Simulation summary

compound; symmetry; case; method; remark; result
pristine Ru(0001) against a methylated amorphous SiO₂ model of SiOCH bearing 2.8 Si-CH₃ and 1.4 OH groups per nm²; -; "initial uptake of tricarbonyl(trimethylenemethane)ruthenium after the inhibitor aniline (100 Pa; a full layer wherever it stays), precursor at 10 Pa"; transition-state theory on r²SCAN+rVV10 (no better than guessing on published processes); "this method missed its lab check on sticking probabilities; first steps on ideal surfaces, not a film's selectivity; one patch of a glass that a learned potential made; the slab may have a lower form; this approach missed its lab check on selectivity; uptake on Ru(0001) may be too high; uptake on SiOCH is rough"; log10 of the uptake rate on Ru(0001) over that on SiOCH (150 °C) 11.0
surface reaction Si(CH₃)₂(OC(CH₃)(CHC(CH₃)(O)))(ads) → Si(CH₃)(OC(CH₃)(CHC(CH₃)(O)))(ads) + CH₃(ads) on Mo(110); -; -; optB88-vdW//rev-vdW-DF2; not checked against measurements; reaction energy (each species adsorbed separately) -0.31 eV
the gas-phase reaction cyclo[C(CH(CH3)2)CH2CH2CH(CH3)CH2CH] → cyclo[C(CHCH3)CH2CH2CH(CH3)CH2CH] + CH3; -; -; a collision-limit estimate on CCSD(T)//PBE0-D3(BJ) with Lindemann falloff; not checked against measurements; log10 of an upper bound on the rate constant in s⁻¹ (300 °C, in 100 Pa of N2) -9.0
gas-phase dissociation ZrCp2Me2⁺ → ZrCpMe2 + Cp⁺; -; -; ωB97M-V//ωB97X-D3(BJ); not checked against measurements; dissociation energy at 0 K 4.97 eV
V_O in amorphous In-Zn-O (In:Zn = 1:5 at. ratio); -; 150-atom sample no. 6; HISS + transition-state theory with r²SCAN prefactors; "a learned potential made the glass; not checked against measurements"; "log10 of the defect's diffusivity in cm²/s (charge +2, at 100 °C) -18.9; log10 of the defect's diffusivity in cm²/s (charge +2, at 200 °C) -15.1; log10 of the defect's diffusivity in cm²/s (charge +2, at 300 °C) -12.6; log10 of the defect's diffusivity in cm²/s (charge +2, at 400 °C) -10.8"
amorphous SiO₂ with a methylated surface, used as a model of SiOCH, having 2.8 Si-CH₃ and 1.4 OH per square nanometer; -; reaction O-H* + MoOF4 → O-MoOF3* + HF, 1.45 nm² cell, gas at 10 Pa; transition-state theory on optB88-vdW//r²SCAN+rVV10; "r2SCAN+rVV10 missed its lab check on sticking probabilities; one patch of a glass that a learned potential made; the slab may have a lower form"; "log10 of the net rate per site in s⁻¹, ignoring competing reactions (150 °C) 0.4; log10 of the net rate per site in s⁻¹, ignoring competing reactions (250 °C) 0.2; log10 of the net rate per site in s⁻¹, ignoring competing reactions (350 °C) 0.0; log10 of the net rate per site in s⁻¹, ignoring competing reactions (450 °C) 0.0"
3C-silicon carbide; F-43m, no. 216; Mg_{C}; HSE; this charge state isn't settled; "distance from the Mg atom to its nearest neighbour, C (charge +4) 2.13 Å; displacement of the Mg atom from the lattice site (charge +4) 1.30 Å; distance from the Mg atom to its nearest neighbour, C (charge +3) 2.14 Å; displacement of the Mg atom from the lattice site (charge +3) 1.28 Å; distance from the Mg atom to its nearest neighbour, C (charge +1) 2.14 Å; displacement of the Mg atom from the lattice site (charge +1) 1.27 Å"
gas-phase reaction Ga(iPr)3 → Ga(iPr)2 + iPr; -; -; a collision-limit estimate on CCSD(T)//PBE0-D3(BJ); not checked against measurements; "log10 of an upper bound on the high-pressure rate constant in s⁻¹ (200 °C) -10.2; log10 of an upper bound on the high-pressure rate constant in s⁻¹ (300 °C) -4.8; log10 of an upper bound on the high-pressure rate constant in s⁻¹ (400 °C) -1.0"